formula  space group  case  method  result
AlRe3O12 (aluminium perrhenate)  No. 160  -  r2SCANh  volume 17.0 Å³/atom
ScGa2Al3O9 (scandium gallium aluminum oxide)  No. 185  temperature: 300  Boltzmann equation in PET-MAD, on a structure that the potential relaxed and DFT didn't  off-diagonal fraction κOD/κL at 300 K (phonon Boltzmann transport, MLFF) 11.36 %; Γ_4ph/Γ_total of heat-carrying modes (300 K, BTE, ML potential) 3.9 %; Λ50 at 300 K (phonon BTE, MLIP) 31.1 nm; κ_lat (a axis, 300 K, MLIP-BTE) 7.40 W/(m K); MLIP-based phonon thermal conductivity in the b direction at 300 K from Boltzmann transport theory 7.40 W/(m K); lattice thermal conductivity along the c axis at 300 K (BTE, MLIP) 9.28 W/(m K)
CsScTe2  R-3m  -  r2SCAN+rVV10  incompressibility 34 GPa
Fe4AlSi3 (iron aluminum silicide)  No. 229  -  DFT-PBEsol  ρ(300 K) for 8 nm × 8 nm wire 20.9 micro-ohm cm